DFT results

Calculations on RbTl2InCl4 (P2/m) with r2SCAN+rVV10 yield an electron density of states mass of 0.69 m_e, an effective density of conduction states at 300 K of 1.4e+19 per cm³, a distance to the next conduction band of 0.32 eV, a hole mass of 0.45 m_e, a hole density of states mass of 0.53 m_e and an effective density of valence states at 300 K of 9.6e+18 per cm³.

Calculations on ScMgCsS3 (Cmcm) with r2SCAN+rVV10 yield an electron density of states mass of 2.4 m_e, an effective density of conduction states at 300 K of 9.6e+19 per cm³, a distance to the next conduction band of 0.45 eV, a hole mass of 1.8 m_e, a hole density of states mass of 2.3 m_e and an effective density of valence states at 300 K of 9e+19 per cm³.